First-principles data

Compound & Case & Functional & Remark & Q$_{Bader}$ of Hf (ground state) [e] & Bader charge on Hf in the core-hole state, including the charge of the hole [e] \\
\hline
bare monoclinic HfO2(001) & surface Hf atom (bonded to 6 O; 0.9 Å below the adsorbate-free surface's top heavy atom) beside reacted BF3 (split into BF2 (on Hf and O) and F (on Hf)), coverage 0.95 per nm² & r2SCAN on r2SCAN+rVV10 geometries & the surface is metastable, as it has a lower form; other products may be lower & 2.61 & 2.75 \\